formula, space group, case, functional, work function [eV], measured
(510) Zr3P surface, P4_2/n, -, PBEsol, 3.49, -
(201) Y4Se3S surface, Cmmm, -, r²SCAN, 2.55, -
(0001) ScZrSn surface, P6_3/mmc, -, r²SCAN, 3.36, -
LaNiGe2, Cmcm, "(110) surface, no spin", r²SCAN, 2.94, -
Lu2IrAg, Fm-3m, (110) surface, r2SCAN+rVV10, 3.78, -
(10-10) WOs3 surface, P6_3/mmc, -, r2SCAN+rVV10, 5.10, -
CaPdIn2, Cmcm, (170) surface, r²SCAN, 3.41, -
Hf2Co2Zn, Immm, (112) surface, r²SCAN, 4.14, -
(101) MoBe4 surface, I4/mmm, -, r²SCAN, 4.48, -
(20-1) Sc8C5 surface, C2/m, -, r2SCAN+rVV10, 4.05, -
BaTl8, I4/mmm, (211) surface, r2SCAN+rVV10, 3.43, -
HfCu2, P6/mmm, (10-12) surface, r²SCAN, 3.94, -
(10-3) HfTe3 surface, P2_1/m, -, r2SCAN+D4, 4.89, -
(110) Fe3Ni4 surface, I4/mmm, -, r²SCAN, 4.92, -
ThFe2SiC, Cmcm, (132) surface, r2SCAN+rVV10, 3.45, -
(0001) Ga2Sb2Te5 surface, P-3m1, -, rev-vdW-DF2, 4.54, -
(100) RuB2 surface, Pmmn, -, PBEsol, 5.21, -
(010) HoPdSn surface, Pnma, -, r²SCAN, 3.98, -
(010) TlHo3Te2 surface, Immm, -, r2SCAN+rVV10, 3.56, -
(110) Li2SrMg10 surface, Fmmm, -, r²SCAN, 3.34, -
(010) Ca2Rh4PtB4 surface, Fmmm, -, r²SCAN, 3.29, -
(113) La2Pd5Ge2 surface, P4/mmm, -, r²SCAN, 3.78, -
(101) bct Sn surface, I4/mmm, -, r²SCAN, 4.04, "Sn (β (white), I41/amd): work function = 4.42 eV (photoelectric)"
(331) La2Rh6P surface, Fm-3m, -, r²SCAN, 3.63, -
(001) W4B3 surface, C2/m, -, r²SCAN, 4.66, -
(321) bcc V surface, -, -, r²SCAN, 4.21, V (Im-3m): work function = 4.3 eV (bulk)
(001) Mo4Cr3 surface, I4/mmm, ISPIN = 1, r²SCAN, 3.80, -
(101) Pt2PdSi surface, Pnma, -, r²SCAN, 4.92, -
(211) NiIr8 surface, I4/mmm, ISPIN = 1, r²SCAN, 5.03, -
(111) ScCu6Si2 surface, P4/mmm, -, r²SCAN, 4.42, -
(110) Y2BC2 surface, I4/mmm, -, r2SCAN+rVV10, 2.61, -
(110) TiPdSb surface, F-43m, -, r2SCAN+rVV10, 4.46, -